## clean Si(100)-p(2×2) surface with asymmetric dimers, intact adsorbed C2H2, θ = 0.85 nm⁻²
r²SCAN on r²SCAN+rVV10 geometries results
shift of the vacuum level by the adsorbate (relative to the adsorbate-free surface): -0.37 eV

## molybdenum phosphide (MoP) in P-6m2, free-standing (0001) slab, 1.75 nm thick,, 11-atomic-layer slab, Mo termination on both surfaces, ordered O overlayer adsorbed on the upper one at a coverage of 5.5 atoms/nm², 300 K, current ∥ [1-100]
PBEsol on rescaled r²SCAN geometries results
remark: not checked against measurements
ballistic conductance per width (Fermi level shifted by -0.2 eV): 12.6 G₀/nm
ballistic conductance per width (Fermi level shifted by -0.1 eV): 12.6 G₀/nm
ballistic conductance per width (Fermi level shifted by +0.1 eV): 12.2 G₀/nm
ballistic conductance per width (Fermi level shifted by +0.2 eV): 12.3 G₀/nm

## amorphous SiO2 with 4.1 OH per nm², reaction O-[C4H12NSi]* + Ti(NMe2)4 → O-Ti(NMe2)3* + [C4H12NSi]NMe2 (Ti(NMe2)4 = tetrakis(dimethylamido)titanium) at a full inhibitor layer of bis(dimethylamino)dimethylsilane (bound by SiMe2(NMe2)2 + H* → SiC4H12N* + C2H7N; 2.1 per nm²), less one molecule per cell,, 1.45 nm² cell, gas at 10 Pa
transition-state theory on optB88-vdW//r²SCAN+rVV10 results
remark: not checked against measurements; a higher saddle may lie on the way; an unconfirmed saddle; one patch of a glass that a learned potential made; the reference layer relaxed to a lower form; the slab has a lower form; with estimated vibrations
log10 of the rate constant of the reaction from the adsorbed state in s⁻¹ (250 °C): -2.6

## amorphous mixed oxide of indium, gallium and zinc in the atomic proportions 1:4:1, In atom (neighbours O at 2.09, 2.17, 2.21, 2.31 and 2.32 Å; H at 1.86 Å; nearest metal Ga at 2.91 Å; 1.86 Å from the defect) at interstitial H (charge -1; as H on metal; nearest metals In at 1.9 Å, In at 2.0 Å, Zn at 2.8 Å, In at 2.9 Å and Ga at 3.2 Å)
LAK ΔSCF on r²SCAN geometries results
remark: not checked against measurements; a learned potential made the glass; usually not the lowest form at this charge; without the cell's charged background, about 0.2 eV higher per unit of positive charge
core-level In 3d binding-energy shift (relative to its element's mean in the defect-free film): -0.06 eV

## tantalum mononitride (TaN) in Fm-3m, (100) cleavage, both surfaces Ta–N terminated, initial interplanar distance 2.20 Å at the cleavage plane
PBEsol on rescaled r²SCAN geometries results
remark: not checked against measurements; may be of another magnetic state; in r2SCAN the structure is unstable, or nearly so, even before it's strained
rigid work of separation (both faces together, unrelaxed): 3.90 J/m²
peak traction (in rigid separation, estimated at r2SCAN's peak opening): 38.0 GPa

## amorphous InGaZnO4 (cooled at 270 K/ps), O atom (bonded to 1 In, 2 Ga and 1 Zn; 3.92 Å from the defect) at interstitial H (charge -1; as a hydroxyl; nearest metals Ga at 2.4 Å, In at 2.6 Å, In at 2.6 Å, Zn at 3.0 Å and Ga at 3.2 Å)
LAK on r²SCAN geometries results
remark: such values missed their lab check; a learned potential made the glass; it may ionize in a larger cell; metals trap two of the electrons, and in HSE06 such forms are almost never as stable as charge +1; includes a lasting rearrangement of the glass
quadrupole coupling C_Q of ¹⁷O: -2.50 MHz

## the reaction HN(CH3)2* → N(CH3)2* + H* on Al/Sc-terminated Al3Sc(111)
harmonic transition-state theory on optB88-vdW//rev-vdW-DF2 results
remark: the same calculation in rev-vdW-DF2 missed its lab check on barriers
log10 of the forward rate constant in s⁻¹ (200 °C): 4.3
log10 of the forward rate constant in s⁻¹ (300 °C): 5.9
log10 of the forward rate constant in s⁻¹ (400 °C): 7.1
log10 of the backward rate constant in s⁻¹ (300 °C, per site at unit coverages): 3.9
log10 of the reaction probability per collision from the gas (300 °C): -0.9

## amorphous mixed oxide of indium, gallium and zinc in the atomic proportions 2:1:1, In atom (bonded to 5 O; 3.30 Å from the defect) at interstitial H (charge +1; as a hydroxyl; nearest metals Zn at 2.5 Å, In at 2.7 Å, In at 2.8 Å, In at 3.2 Å and In at 3.2 Å)
LAK on r²SCAN geometries results
remark: such values missed their lab check, which had only other elements; a learned potential made the glass
quadrupole coupling C_Q of ¹¹⁵In: 210 MHz

## amorphous mixed oxide of indium, gallium and zinc in the atomic proportions 1:1:4, O atom (bonded to 1 Ga and 3 Zn at 1.85 to 2.10 Å) (the higher in coupling of 2 such), quenched structure 1, no defects
r²SCAN with semicore states results
remark: such values missed their lab check; a learned potential made the glass
quadrupole coupling C_Q of ¹⁷O: 2.33 MHz

## amorphous HfSiO4, reaction Si-O + H2O → Si-OH + H-O of one molecule with one Si-O bond, at one 1.61 Å bond picked as typical, with the attacked Si bonded to 4 O, and the leaving O to 1 Si and 2 Hf at angles of 96° and 159° to the bond
transition-state theory on r²SCAN+rVV10 results
remark: not checked against measurements; a learned potential made the glass; other bonds change too; includes the molecule's move from another atom, where it may react more easily; rough, as the saddle's unstable mode wasn't resolved; the attacked bond doesn't fully break; no tunnelling or back reaction
log10 of the prefactor in s⁻¹ (including the zero-point term, 25 °C): 13.2
log10 of the prefactor in s⁻¹ (including the zero-point term, 400 °C): 12.9
log10 of the prefactor in s⁻¹ (including the zero-point term, 900 °C): 12.9

## dissociative ionization of gaseous YI2(OH) into YI(OH) + I⁺ + 2 e⁻ by electron impact
B2GP-PLYP-D3(BJ)//ωB97X-D3(BJ) results
remark: not checked against measurements; includes a large, rough spin-orbit shift
thermochemical threshold energy at 0 K: 14.18 eV

## amorphous In-Zn-O with In:Zn = 1:2, Zn atom (with a share of the trapped electrons; neighbours O at 1.95, 2.03 and 2.06 Å; nearest metal In at 2.62 Å; 2.6 Å from the defect) at interstitial H (charge -1; as a hydroxyl; nearest metals Zn at 2.5 Å, Zn at 2.5 Å, Zn at 2.6 Å, Zn at 2.6 Å and In at 2.7 Å)
HSE06 on r²SCAN geometries results
remark: such values missed their lab check; a learned potential made the glass; it may ionize in a larger cell; metals trap two of the electrons, and in HSE06 such forms are almost never as stable as charge +1
quadrupole coupling C_Q of ⁶⁷Zn: 18.8 MHz
field-gradient asymmetry η: 0.83

## gallium(III) phosphide (GaP), N-H pair (N(P)–H(i)), global-minimum configuration found for each charge state
r2SCAN results
remark: not checked against measurements
transition level above valence band (+1/0): 0.99 eV
pressure coefficient of the transition level's height above the valence band (+1/0): -12 meV/GPa
pressure coefficient of the transition level's depth below the conduction band (+1/0): -7 meV/GPa

## regular C-C bond with added F near the interface of SiO2 on the polar faces of 4H-SiC (model 4), interface 1 (SiO2 on the silicon face, (0001), of 4H-SiC), 1.1 Å into the 4H-SiC
r2SCAN results
remark: one site in one model; shallow levels aren't counted; the passivant doesn't stay bonded at the defect; the defect moves or rebonds away from this site
stable charge with the Fermi level at the VBM of 4H-SiC: 1 e
stable charge with the Fermi level at the CBM of 4H-SiC: -1 e

## YPdGa2 in Cmcm, r2SCAN structure, axes a < c < b
r²SCAN + spin-orbit coupling results
ballistic conductance per area (across the (001) plane): 0.438 ×10¹⁵ S/m²
ballistic conductance per area (across the (100) plane): 0.509 ×10¹⁵ S/m²
ballistic conductance per area (across the (010) plane): 0.425 ×10¹⁵ S/m²
ballistic conductance per area (across the (110) plane): 0.496 ×10¹⁵ S/m²
ballistic conductance per area (across the (101) plane): 0.500 ×10¹⁵ S/m²
ballistic conductance per area (across the (011) plane): 0.465 ×10¹⁵ S/m²

## splitting of CHOH* into co-products CH* and OH* on the (0001) face of cobalt
optB88-vdW//rev-vdW-DF2 results
remark: not checked against measurements
reaction energy (each species adsorbed separately): -1.11 eV

## amorphous mixed oxide of indium, gallium and zinc in the atomic proportions 1:1:2, O atom (bonded to 1 In, 1 Ga and 2 Zn; 2.68 Å from the defect) at an O vacancy (charge 0; the missing O was bonded to 2 In and 2 Zn; nearest metals Zn at 1.7 Å, In at 2.0 Å, In at 2.1 Å, Zn at 2.4 Å and In at 3.2 Å)
r2SCAN results
remark: such values missed their lab check; a learned potential made the glass
quadrupole coupling C_Q of ¹⁷O: -3.42 MHz
field-gradient asymmetry η: 0.52

## thermal ALD recipe for Ir on Ir(111) (Ir(Me-amd)(CO)2 pulse, purge, (CH3)2NNH2 pulse, purge), doses: 10 Pa for 2 s then 100 Pa for 10 s, with 5 s purges, Me-amd: N,N'-dimethylacetamidinate
a mean-field microkinetic model on RPBE//rev-vdW-DF2 (worse than guessing on published processes) results
remark: this model missed its lab check; the model has no sink for the precursor's carbon, so any that stays limits growth; self-limited growth
net Ir growth per cycle (400 °C): 4.8 atoms/nm²

## amorphous mixed oxide of indium, gallium and zinc in the atomic proportions 1:3:2, Ga atom (neighbours O at 1.79, 1.79 and 1.83 Å; nearest metal In at 2.90 Å; 2.42 Å from the defect) at an O vacancy (charge +1; the missing O was bonded to 2 Ga and 1 Zn; nearest metals Zn at 2.0 Å, Ga at 2.3 Å, Ga at 2.4 Å, Ga at 3.0 Å and In at 3.4 Å)
LAK on r²SCAN geometries results
remark: a learned potential made the glass; this form is never the stable one in HSE06
net s spin on the atom (in its PAW sphere): 0.042 electrons
net p spin on the atom (in its PAW sphere): 0.065 electrons
net d spin on the atom (in its PAW sphere): 0.017 electrons

## amorphous In-Ga-Zn oxide (In:Ga:Zn = 1:2:1), O atom (neighbours Ga at 1.81 Å (which has 3 O), In at 2.09 Å (6 O), In at 2.09 Å (5 O); 2.91 Å from the defect) at an O vacancy (charge +1; the missing O was bonded to 1 In, 1 Ga and 1 Zn; nearest metals Ga at 1.9 Å, In at 2.1 Å, Zn at 2.1 Å, Zn at 3.4 Å and Ga at 3.5 Å)
LAK on r²SCAN geometries results
remark: not checked against measurements; a learned potential made the glass; this form is never the stable one in HSE06
isotropic ¹⁷O hyperfine coupling: -30.8 MHz
principal ¹⁷O hyperfine value (smallest in size): -22.8 MHz
principal ¹⁷O hyperfine value (middle in size): -23.1 MHz
principal ¹⁷O hyperfine value (largest in size): -46.5 MHz

## β-silicon nitride, Si vacancy defect (Vac(Si)), total magnetic moment 2 μB for q = 0 and 1 μB for q = -1
HISS results
remark: such values missed their lab check
relaxation energy (charge 0, from the geometry of charge -1): 0.96 eV
Huang Rhys factor (charge 0, from the geometry of charge -1): 11
effective phonon energy (charge 0, along the 0/-1 configuration coordinate): 77 meV
relaxation energy (charge -1, from the geometry of charge 0): 0.99 eV
Huang Rhys factor (charge -1, from the geometry of charge 0): 11
effective phonon energy (charge -1, along the 0/-1 configuration coordinate): 84 meV

## baddeleyite-type hafnium dioxide, Al incorporated on the Hf sublattice (Al(Hf)), charge +1, spin 1, about C1 symmetry, nucleus: Al with 6 O at 1.84 to 2.10 Å, part of the defect, 2.1 Å from the atom with the most spin
PBEsol on HSE06 geometries results
remark: a lower, rearranged state exists; the isotropic part lacks core polarization
isotropic ²⁷Al hyperfine coupling a: -6.95 MHz
axial ²⁷Al hyperfine coupling b (A∥ = a + 2b): 0.23 MHz

## germanium (Ge), Zn interstitial (Zn(i)), global-minimum configuration found for each charge state
r2SCAN results
remark: one charge would lose its carrier to a band
transition level above valence band (+2/+1): -0.17 eV
pressure coefficient of the transition level's height above the valence band (+2/+1): 3 meV/GPa
pressure coefficient of the transition level's depth below the conduction band (+2/+1): 44 meV/GPa

## Y3Au2 in P4/mbm, r2SCAN structure
r²SCAN + spin-orbit coupling results
ballistic conductance per area (across the (001) plane): 0.283 ×10¹⁵ S/m²
ballistic conductance per area (across the (100) plane): 0.158 ×10¹⁵ S/m²
ballistic conductance per area (across the (110) plane): 0.151 ×10¹⁵ S/m²
ballistic conductance per area (across the (101) plane): 0.267 ×10¹⁵ S/m²
ballistic conductance per area (across the (111) plane): 0.253 ×10¹⁵ S/m²

## 180° domain wall on (100) in polar orthorhombic (Pca21) ZrO2, tetragonal pattern retained, half-cell shift of the polar layers, ε_a = -1.5% and ε_b = 0% normal to the polar axis
HSE06 on r²SCAN+rVV10 geometries results
remark: not checked against measurements
wall energy: 339.2 mJ/m²

## the reaction CH2C(O)CHC(CH2)O* → CH2CCHC(CH2)O* + O* on Sc/Si-terminated ScSi(010) (axes c < a < b)
harmonic transition-state theory on r²SCAN+rVV10//rev-vdW-DF2 results
remark: the same calculation in rev-vdW-DF2 missed its lab check on barriers
log10 of the forward rate constant in s⁻¹ (200 °C): -6.0
log10 of the forward rate constant in s⁻¹ (300 °C): -2.7
log10 of the forward rate constant in s⁻¹ (400 °C): -0.4

## dissociative electron attachment to gas-phase ScCl3(CO) yielding ScCl2(CO)⁻ + Cl
B2GP-PLYP-D3(BJ)//ωB97X-D3(BJ) results
remark: not checked against measurements; a ground state's spin is unsure
thermochemical threshold energy at 0 K: 3.61 eV

## clean α-Al2O3(0001) surface, ordered monolayer of the thiol C12H10S (R-SH → RS* + H*, R = biphenyl-4-yl, H* on a surface anion), molecular coverage 2.56 nm⁻², 1 per periodic cell
rev-vdW-DF2 results
remark: this kind of calculation missed its lab check; such changes were mostly too negative
change in work function on coating (the step in the vacuum level, with no band bending): -0.56 eV

## copper (Cu) in Fm-3m, under equibiaxial tensile strain in the (100) plane, relaxed along the normal
r2SCAN results
distance between the Cu-Cu neighbours that the load stretches most (at 0% biaxial strain): 2.527 Å
distance between the Cu-Cu neighbours that the load stretches most (at 0.8% biaxial strain): 2.547 Å
distance between the Cu-Cu neighbours that the load stretches most (at 2% biaxial strain): 2.577 Å
distance between the Cu-Cu neighbours that the load stretches most (at 4% biaxial strain): 2.628 Å
distance between the Cu-Cu neighbours that the load stretches most (at 5% biaxial strain): 2.653 Å
distance between the Cu-Cu neighbours that the load stretches most (at 6% biaxial strain): 2.678 Å

## Cu2P7 in C2/m
rev-vdW-DF2 results
shortest Cu-P distance: 2.258 Å
shortest P-P distance: 2.196 Å

## Al vacancy on Al-terminated D513 Ni2Al3(0001), bulk-truncated surface, most stable termination
r2SCAN results
remark: not checked against measurements; this ideal face wouldn't be stable in equilibrium
Vineyard attempt frequency: 200 THz
magnitude of the saddle's imaginary frequency: 1.4 THz

## parallel-plate capacitor of wurtzite-type Al0.67Sc0.33N(0001) with both Pt(110) plates grounded, 8 cation planes thick, ordered alloy with zigzag chains of the rarer cation, fcc Pt strained to fit the film, abrupt single-domain model, at the interface that the polarization points away from
r²SCAN+rVV10 results
remark: not checked against measurements; the electrode is strained by up to 6.5%
distance from the film's outermost cations to the electrode's first plane: 2.40 Å
buckling of the electrode's first plane: 0.17 Å
Bader charge of the nearer half of the electrode: 0.66 e/nm²
mean Bader charge of the film's outermost N: -1.83 e
greatest height of the film's N beyond its outermost cations: 0.59 Å